Calculations on hexagonal ZnS(0001)A [4H polytype] on top of ThSe2(001) with r2SCAN+rVV10 yield a work of separation (WoS) of 0.89 J/m^2, a d_min (film–substrate) of 2.42 Å and an interfacial dipole of -0.05 eV.
With r2SCAN+rVV10 with HSE06 band edges, we obtain for BaGeO3(001)/tetragonal GeO2(100) a VBO (BaGeO3 relative to GeO2) of -0.82 eV and a CBO (BaGeO3 relative to GeO2) of 0.94 eV.
With r2SCAN+rVV10 with HSE06 band edges, we obtain for BaSiO3(001)/BAs(110) a VBO (BaSiO3 relative to BAs) of -3.21 eV and a CBO (BaSiO3 relative to BAs) of 1.50 eV.
Calculations on Li2CeP2(0001)/GaAs(111)B with r2SCAN+rVV10 with HSE06 band edges yield a VBO (Li2CeP2 relative to GaAs) of -0.98 eV and a CBO (Li2CeP2 relative to GaAs) of -0.85 eV.
Calculations on Y2Ti2O7(110) on top of Cs2PtCl6(110) with r2SCAN+rVV10 yield a work of separation (WoS) of 0.54 J/m^2, a d_min (film–substrate) of 2.91 Å and an interfacial dipole of -0.23 eV.
Calculations on Nb6C5 on top of ZnS(110) with r2SCAN yield an interfacial energy of 0.85 J/m^2.
With HSE06 with spin–orbit coupling, we obtain for the interface of Mg0.9375Cd0.0625S with AlSb0.25P0.75, coherently strained to (110)-oriented Ge a VBO (Mg0.9375Cd0.0625S relative to AlSb0.25P0.75) of -2.420 eV, a theoretical bandgap of Mg0.9375Cd0.0625S of 4.264 eV and a theoretical bandgap of AlSb0.25P0.75 of 1.540 eV.
With HSE06 with spin–orbit coupling, we obtain for the interface of Ga0.6875In0.3125Sb with Mg0.9375Hg0.0625Se, coherently strained to (110)-oriented InAs a VBO (Ga0.6875In0.3125Sb relative to Mg0.9375Hg0.0625Se) of 2.341 eV, a theoretical bandgap of Ga0.6875In0.3125Sb of 0.415 eV and a theoretical bandgap of Mg0.9375Hg0.0625Se of 2.733 eV.
Calculations on the interface between Ta(110) and LaInO3(100) (orthorhombic perovskite structure) with r2SCAN+rVV10 (remark: this method failed its lab check) yield an interfacial cleavage energy of 3.07 J/m^2, an adhesion work (no more than twice the surface energy of the metal) of 3.07 J/m^2 and a θc of 86 degrees.
Calculations on ZnSnAs2(101)/Zn2SnO4(001) [spinel (100)] with r2SCAN+rVV10 with HSE06 band edges yield a VBO (ZnSnAs2 relative to Zn2SnO4) of 2.79 eV and a CBO (ZnSnAs2 relative to Zn2SnO4) of 0.62 eV.
With r2SCAN+rVV10, we obtain for the interface between Ir(111) and MgO(001) (rock salt structure) an interfacial separation of 2.62 Å.
Calculations on the interface between RuAl(110) and MgO(110) (rock salt structure) with r2SCAN+rVV10 with HSE06 band edges yield an n-type SBH of 2.82 eV.
Calculations on InAs(110)/LaInO3(001) with r2SCAN+rVV10 with HSE06 band edges yield a VBO (InAs relative to LaInO3) of 2.26 eV and a CBO (InAs relative to LaInO3) of -1.79 eV.
Calculations on RuO2 on top of InGaAs2(001) with r2SCAN yield an interfacial energy of -1.41 J/m^2.
With r2SCAN+rVV10, we obtain for Bi2Te3(0001) on top of rhombohedral Ga2O3(0001) a work of separation (WoS) of 0.40 J/m^2, a d_min (film–substrate) of 2.77 Å and an interfacial dipole of -0.65 eV.
With r2SCAN+rVV10, we obtain for Sb2Te(0001) on top of MgAl2Se4(0001) (remark: this method failed a lab check: work of separation) a work of separation (WoS) of 0.20 J/m^2.
Calculations on Pm-3n Nb3Pt(100) on 4H SiC(11-20) with r2SCAN+rVV10 with HSE06 band edges (remark: this method failed a lab check: a barrier's change between two metals on one substrate) yield an n-type SBH of 1.68 eV and a p-type SBH of 1.47 eV.
Calculations on Pt2Sn3 on top of 4H-SiC(0001) with r2SCAN with HSE06 band edges (remark: this method failed its lab check) yield an n-type SBH of 1.51 eV and a p-type SBH of 1.62 eV.
Calculations on AlP (space group F-43m) with HSE06 yield a theoretical E_gap of 2.27 eV. In experiments on it, the band gap is 2.43 eV.
With r2SCAN+rVV10, we obtain for InBr(010) on top of GaSb(110) a work of separation (WoS) of 0.38 J/m^2, a d_min (film–substrate) of 2.60 Å and an interfacial dipole of -0.57 eV.
With r2SCAN+rVV10, we obtain for Pbcn Mo2C(010) on I4/mmm Ba2ZrO4(110) (remark: this method failed a lab check: work of separation) a work of separation (WoS) of 1.71 J/m^2.
Calculations on SrNb2O6(010)/GaSb(110) with r2SCAN+rVV10 with HSE06 band edges yield a VBO (SrNb2O6 relative to GaSb) of -3.94 eV and a CBO (SrNb2O6 relative to GaSb) of -0.04 eV.
With r2SCAN+rVV10, we obtain for TiW(100) [bcc (100)] on top of TiN(100) a work of separation (WoS) of 2.47 J/m^2, a d_min (film–substrate) of 2.05 Å and a work function of TiW minus that of TiN of 1.02 eV.
With r2SCAN, we obtain for carbon impurity on the Si site at a graded Si(001)/SiO2 interface (1.69×10¹⁴ per cm²) (remark: energies inside the oxide are probably several eV too high; an idealized interface; this method failed its lab check) an energy at the O site in bulk SiO2 relative to the main interface site of 2.59 eV.